TaSn₃S₅TeSe₂ in Pm
functional: HSE06
remark: doubtful: it includes the strain energy of another functional's geometry
E_mix (ref. TaSn₃S₅Se₃ and TaSn₃S₅Te₃, both Pm): 6.910 meV/atom